Simulation summary

* HgMo(SO4)2 (R-3): r2SCAN+U nearest neighbours (S–O) 1.46 Å, nearest neighbours (Mo–O) 2.12 Å, nearest neighbours (Hg–O) 2.90 Å
* YScCo2Ge2 (P-3m1): DFT (r2SCAN) net magnetic moment 0.35 μB per atom
* CrFeB (Ima2): r2SCAN + SOC magnetic anisotropy constant 0.37 MJ/m³, magnetic anisotropy energy 0.032 meV per magnetic atom
* Ca2GaF7 (Pnma, orthorhombic): DFT (r2SCAN) energy above hull 1 meV/atom, cohesive energy 5.03 eV/atom, density 3.53 g/cm³